Calculated properties

TiMnPt (P21/m) | r²SCAN | largest atomic moment: 3.96 μB | magnetisation: 0.00 T | size of the spin polarisation at Fermi level: 0.0 % | lead of parallel spins over the best other order: -36 meV per magnetic atom
LuWO4Cl (P-1) | r²SCAN | formation energy: -2.80 eV/atom
Yb2SiO4 (Fddd) | r²SCAN | bulk modulus: 115 GPa
Mn2CuBe6 (P-3m1) | r²SCAN | formation energy: -0.17 eV/atom
K2SrSn4 (Cmc21) | r²SCAN | density: 4.01 g/cm³ | cohesive energy: 2.75 eV/atom
NiPtAl3 (P-3m1) | r²SCAN | volume: 14.8 Å³/atom
MgSiAsP (I212121), gap: HSE06, wavelength: 589, thickness: 500 | r2SCAN+rVV10 with independent particles and HSE06's gap, at long wavelengths | long-wave refractive index by independent particles: 2.85 | long-wave birefringence by independent particles: 0.031
K2ZnSiO4 (I-4) | r2SCAN+U | density: 3.40 g/cm³
HfMo2 (Fd-3m) | GGA-PBE | theoretical band gap: 0.00 eV; vs experiment: HfMo2 (Laves): band gap = 0 eV (a metal, no gap)
BaBe(OH)4 (I41/a) | r2SCAN+rVV10 | net magnetic moment: 0.00 μB/atom
MnHgSn (P4/nmm) | r²SCAN (remark: the magnetic order is undecided) | largest atomic moment: 4.08 μB | magnetisation: 0.00 T | size of the spin polarisation at Fermi level: 0.0 % | lead of parallel spins over the best other order: -2 meV per magnetic atom
B2 YRh (Pm-3m) | GGA-PBE | density: 7.87 g/cm³ | energy above competing phases: -71 meV/atom | cohesive energy: 5.79 eV/atom | states at Fermi level: 0.49 per eV per atom
copper(I) perrhenate (I-4) | r²SCAN | net magnetic moment: 0.00 μB/atom
Sc3Hf2AuGa3 (P63/mcm) | r²SCAN | shear modulus: 38 GPa | Young's modulus: 101 GPa
Na2CuSb (Cmcm) | HSEsol | theoretical least direct gap: 1.20 eV | density: 3.98 g/cm³ | energy above competing phases: -14 meV/atom
magnetite (iron(II,III) oxide) (Fd-3m) | r²SCAN | largest atomic moment: 3.62 μB | magnetisation: 0.64 T | size of the spin polarisation at Fermi level: 100 % | lead of parallel spins over the best other order: -241 meV per magnetic atom; vs experiment: ordered moment = 4 μB (powder, for Fe, 298 K, A (tetrahedral) site, room temperature uncertain), saturation magnetisation = 0.603 T (bulk value)